B6Nd2Re3(010) (space group C2/c, No. 15) by r2SCAN → work function φ 3.34 eV
AlTi3(112) (space group I4/mmm, No. 139) by r2SCAN → work function φ 4.34 eV
Li8Sr(211) (space group I4/mmm, No. 139) by r2SCAN → work function φ 2.91 eV
C2SiZr3(10-10) (space group P63/mmc, No. 194) by r2SCAN → work function φ 3.20 eV
CoPd(0001) (space group R-3m, No. 166) by r2SCAN → work function φ 4.86 eV
BiFeV(110) (space group F-43m, No. 216) by r2SCAN → work function φ 4.34 eV
Co3GeNb2(11-20) (space group P63/mmc, No. 194) by r2SCAN → work function φ 4.32 eV
Cu6Si(10-14) (space group R-3m, No. 166) by r2SCAN → work function φ 4.49 eV
MnFe6Co (space group R-3m), (10-11) surface by r2SCAN → work function φ 3.94 eV
IrNi3O8(10-1) (space group P2/m, No. 10) by r2SCAN → work function φ 7.15 eV
half-Heusler LiGaSn (space group F-43m), (210) surface by r2SCAN → work function φ 4.03 eV
Mo2P(100) (space group Pnnm, No. 58) by r2SCAN → work function φ 4.92 eV
B9Ru14(0001) (space group P63/mmc, No. 194) by r2SCAN → work function φ 4.25 eV
CoPt(001) (space group Cmcm, No. 63) by r2SCAN → work function φ 4.93 eV
Ca3Ir2 (space group R-3), (11-20) surface by r2SCAN → work function φ 2.44 eV
AgTe (space group P-3m1), (11-20) surface by r²SCAN+D4 → work function φ 5.07 eV
Hf2NNaS2(01-12) (space group P-3m1, No. 164) by r2SCAN → work function φ 2.84 eV
Bi3Rh(101) (space group Pnma, No. 62) by r²SCAN+rVV10 → work function φ 3.88 eV
TiW3(010) (space group Immm, No. 71) by r2SCAN → work function φ 4.79 eV
RhRu3(001) (space group P21/m, No. 11) by r2SCAN → work function φ 5.02 eV
Ru3Ge (space group P4/mmm), (102) surface by r2SCAN → work function φ 5.00 eV
BaLaTe2(10-17) (space group R-3m, No. 166) by r²SCAN+rVV10 → work function φ 2.71 eV
NbSiZr(001) (space group I4/mmm, No. 139) by r2SCAN → work function φ 3.00 eV
Hg2N2Zr3(0001) (space group R-3m, No. 166) by r2SCAN → work function φ 4.40 eV